We ran PBEsol on PbO2 (lead(IV) oxide) in C2/m, No. 12 and found that its softest optical mode frequency at q = 0 (negative if unstable) is 72.73 cm⁻¹.
We ran r2SCAN on Ag2HgSnSe2Te2 in Fmm2, No. 42 and found that its softest optical mode frequency at q = 0 (negative if unstable) is 10.97 cm⁻¹, its directionally averaged lattice thermal conductivity κL at 300 K is 0.435 W/(m K) and its Tr(κL)/3 at 300 K with zero isotopic mass variance is 0.436 W/(m K).
We ran MACE-MPA-0 (machine-learned potential) on Pb2Zn2S3Te in Pm, No. 6 (using the Pb2Cd2S3Te cell parameters) and found that its softest optical mode frequency at q = 0 (negative if unstable) is 18.59 cm⁻¹.
We ran PBEsol on SrLaAuSTe2 in Cmcm, No. 63 (+0.8% equibiaxial strain in (001)) and found that its softest optical mode frequency at q = 0 (negative if unstable) is 25.33 cm⁻¹.
We ran r2SCAN on chalcopyrite copper indium diselenide in I-42d, No. 122 and found that its softest optical mode frequency at q = 0 (negative if unstable) is 57.93 cm⁻¹, its directionally averaged lattice thermal conductivity κL at 300 K is 7.418 W/(m K), its lattice thermal conductivity perpendicular to the c axis at 300 K is 7.465 W/(m K) and its Tr(κL)/3 at 300 K with zero isotopic mass variance is 7.457 W/(m K). When CuInSe2 (I-42d) is measured, the thermal conductivity is 3.7 W/(m K) (chalcopyrite, 300 K) and the thermal conductivity is 3.7 W/(m K) (298 K).
We ran EAM (force field) on Ta2PtAg3 in R-3m, No. 166 and found that its softest optical mode frequency at q = 0 (negative if unstable) is -44.35 cm⁻¹.
When CuMn2InS4 in I-42m (on the lattice of CuMn2InSe4) is calculated with PBEsol, the softest optical mode frequency at q = 0 (negative if unstable) is 69.27 cm⁻¹.
When CdO2 in Pa-3 (on the lattice of ZnO2) is calculated with r2SCAN, the softest optical mode frequency at q = 0 (negative if unstable) is -83.51 cm⁻¹.
When Cd2OS in P3m1 is calculated with PBEsol, the softest optical mode frequency at q = 0 (negative if unstable) is 40.69 cm⁻¹.
We ran r2SCAN on MgScAlO4 in Imma, No. 74 and found that its softest optical mode frequency at q = 0 (negative if unstable) is 157.4 cm⁻¹.
When Ti3CoIr2Al6 in Cmmm, No. 65 (under an applied pressure of 15 GPa) is calculated with r2SCAN, the softest optical mode frequency at q = 0 (negative if unstable) is 122.4 cm⁻¹.
When MoPt2-type VNi2 is calculated with HSE06, the softest optical mode frequency at q = 0 (negative if unstable) is 183.6 cm⁻¹.
When CdI2-type palladium ditelluride is calculated with BEEF-vdW, the softest optical mode frequency at q = 0 (negative if unstable) is 61.44 cm⁻¹.
We ran HSE12 on Ca2ZnNSb in P4/mmm, No. 123 and found that its softest optical mode frequency at q = 0 (negative if unstable) is 40.26 cm⁻¹.
When L12 Ni3Sn in Pm-3m (+3% biaxial strain in the (001) plane) is calculated with vdW-DF-cx, the softest optical mode frequency at q = 0 (negative if unstable) is 123.7 cm⁻¹.
When Al3NPAs in P3m1 (+2% uniaxial strain along [1-100], other dimensions held) is calculated with PET-OMAD-S (machine-learned potential), the softest optical mode frequency at q = 0 (negative if unstable) is 48.81 cm⁻¹.